Calculated properties

## the reaction Ir(EtCp)(cod)* → Ir(cyclo[CCH2CH2CHCHCH2CH2CH])(EtCp)* + H* on Ir(111) precovered with 5.6 NH per nm², 1.61 nm² cell, cod: 1,5-cyclooctadiene
RPBE//rev-vdW-DF2 results
remark: the layer has a lower arrangement that the search missed; the layer rearranges into a higher form than its reference, and a lower one may exist; the search may have missed a lower arrangement of the layer; the reactant is unbound in this method, so this means little
Ea from the adsorbed reactant: 1.99 eV

## a-Si3N4 surface bearing 4.3 NH2 groups and 4.3 NH groups per nm², reaction Hacac → acac* + H* (by O-H scission, opening one of the surface's Si-N bonds; Hacac = acetylacetone (enol)), in-plane cell area 1.16 nm², pressure of the gas 10 Pa
transition-state theory on ωB97M-V//r2SCAN+rVV10 results
remark: r2SCAN+rVV10 missed its lab check on sticking probabilities; its edge-sharing tetrahedra may be unusually reactive; one patch of a glass that a learned potential made; the slab has a lower form; with estimated vibrations
log k (base 10, k in s⁻¹) for the surface reaction from the adsorbed state at 250 °C: 8.6

## Cu (Fm-3m), B trapped at a vacancy, vacancies in equilibrium, under 1 bar each of B2H6 and H2, if no compound forms
PBEsol on rescaled r2SCAN geometries results
remark: not checked against measurements; beyond the dilute limit, so only a formal value
common logarithm of the equilibrium B-to-host atom ratio in solid solution at 800 °C: -0.1

## monoclinic ZrO2(-111) hydroxylated to 4.5 bridged OH groups/nm², surface O atom (bonded to 2 H and Zr; donating an H bond to O; 0.9 Å above the adsorbate-free surface's top heavy atom) beside reacted CF3COOH (split into C2F3O2 (on Zr) and H (on O)), surface coverage 0.75 nm⁻²
r2SCAN ΔSCF on r2SCAN+rVV10 geometries results
remark: its lab check passed, but had no case like this; other products may be lower
oxygen 1s ionisation energy referred to the adsorbate-free surface's vacuum level after calibration against a single measured line: 538.38 eV
XPS chemical shift of O 1s from the substrate component: 3.72 eV
O 1s core-level shift excluding final-state screening, relative to the same line of the substrate: 1.69 eV
final-state contribution to the O 1s core-level shift relative to the substrate peak: 2.03 eV

## orthorhombic Bi2Hf (Pnnm, No. 58), r2SCAN-optimized geometry with lattice parameters c < a < b
r2SCAN + Boltzmann transport with a constant mean free path results
remark: not checked against measurements; without dispersion, so weakly bound layers or chains may lie too far apart
transverse orbital magnetoresistance Δρ/ρ at Bλ = 100 T nm (averaged over three axes): 5.6 %
transverse orbital magnetoresistance Δρ/ρ at Bλ = 1000 T nm (averaged over three axes): 130 %
longitudinal Lorentz-force magnetoresistance Δρ/ρ0 (three-axis mean, B × mean free path = 100 T nm): 1.5 %
longitudinal Lorentz-force magnetoresistance Δρ/ρ0 (three-axis mean, B × mean free path = 1000 T nm): 13 %

## amorphous In-Ga-Zn oxide (In:Ga:Zn = 1:2:1), O atom (bonded to 2 Ga and 2 Zn; 3.77 Å from the defect) at interstitial H (charge +1; as a hydroxyl; nearest metals Ga at 2.5 Å, Ga at 2.5 Å, In at 2.6 Å, Ga at 2.9 Å and Ga at 3.3 Å)
r2SCAN meta-GGA results
remark: not checked against measurements; a learned potential made the glass; without the cell's charged background, about 0.2 eV higher per unit of positive charge; with the core hole its sign may differ
initial-state O 1s binding energy relative to the average for oxygen in the defect-free film: -0.01 eV
O 1s binding energy shift in the initial-state approximation, relative to the same atom without the defect: 0.35 eV

## a parallel bilayer of BN sliding from Ab Bc to Ab Ca stacking, at -4% biaxial strain, sites lettered from the bottom, anions in capitals
r2SCAN+rVV10 results
remark: not checked against measurements
shear domain-wall energy per unit length in the FK model: 0.729 eV/nm
tensile domain wall energy γDW from the Frenkel-Kontorova model: 1.249 eV/nm
tensile domain wall width (Frenkel-Kontorova model): 12.32 nm

## fcc Cu(111) leads across roughly 5 Å of liquid-quenched TaN, mean of 3 small samples, listed from the bottom up, close-packed rows parallel, the two leads aligned
r2SCAN meta-GGA results
remark: this method missed its lab check; a learned potential made the glass; the film has reacted with the leads
lowest unrelaxed work of separation among the cuts: 2.61 J/m2
relaxed work of separation at the weakest rigid cut: 1.81 J/m2

## gas-phase dissociation W(O)Me2⁻ → W(O)Me⁻ + CH3
ωB97M-V//ωB97X-D3(BJ) results
remark: not checked against measurements
E_diss at 0 K: 3.02 eV

## baddeleyite-type HfO2, In_{Hf}–V_{O} complex, at the O site with 3 Hf neighbors (average distance 2.08 Å), spin moment 0 μB in the -1 charge state and 1 μB in the -2 charge state
DD-r2SCAN results
transition level ε(1-/2-) measured from the VBM: 5.98 eV
transition level ε(1-/2-) measured down from the CBM: 0.60 eV

## bare W(110) surface, C atom (bonded to 3 F and C; C-F 1.33 to 1.39 Å, C-C 1.50 Å) of intact adsorbed hexafluoroacetylacetone (enol), surface coverage 0.88 nm⁻²
r2SCAN ΔSCF on r2SCAN+rVV10 geometries results
remark: not checked against measurements
core-level C 1s binding-energy shift (relative to C bonded to 3 F and C in gaseous Hhfac, 1.34, 1.34, 1.34 and 1.52 Å from its heavy neighbours, after adding the adsorbate-free surface's work function): -2.48 eV
initial-state part of the C 1s shift (relative to C bonded to 3 F and C in gaseous Hhfac, 1.34, 1.34, 1.34 and 1.52 Å from its heavy neighbours, after adding the adsorbate-free surface's work function): 0.00 eV
final-state (screening) part of the C 1s shift (relative to C bonded to 3 F and C in gaseous Hhfac, 1.34, 1.34, 1.34 and 1.52 Å from its heavy neighbours, after adding the adsorbate-free surface's work function): -2.48 eV

## SiHMe3 adsorbed on bare amorphous InGaZnO4, 0.86 intact molecules per nm²
r2SCAN+rVV10 results
remark: one small patch, and a learned potential made the glass; at best metastable, as a reacted form is lower in r2SCAN+rVV10
distortion energy of the surface on adsorption: 0.15 eV
adsorbate contribution to the deformation energy: 0.15 eV
interaction energy (E_int) of the distorted fragments, adsorbate and surface: -1.40 eV
ΔEc,nl on adsorption (nonlocal dispersion term): -0.30 eV